DFT results

interstitial H in amorphous In-Ga-Zn oxide (In:Ga:Zn = 4:1:1), 174-atom sample no. 6, Fermi level at the conduction band minimum, against ½H2 | DD-PBE0 (remark: a learned potential made the glass; the activation energy is too high, to judge by measurements) | lowest formation energy plus long-range migration barrier (charge +1): 0.16 eV